HT-TiPtGe (Pnma), (001) surface, 7.5 Å film
functional: MACE-MPA-0 (machine-learned potential)
surface energy γ: 1.75 J/m^2

cubic Sc6Sn2O (111) (Fm-3m), film thickness 15.3 Å
functional: MACE-MPA-0 (machine-learned potential)
surface energy γ: 1.09 J/m^2

tetragonal CeRu4Sn6 (001) (I-42m), film thickness 4.9 Å
functional: GGA-PBEsol
surface energy γ: 1.58 J/m^2

tetragonal Co2CuAl3 (110) (P4/mmm), film thickness 8.0 Å
functional: HSE
remark: doubtful: it includes the strain energy of another functional's geometry
surface energy γ: 2.04 J/m^2